- Si: silicon with 1 As and 3 Si added, in charge state +2, structure 74e868: r2SCAN energy from the start -2.49 eV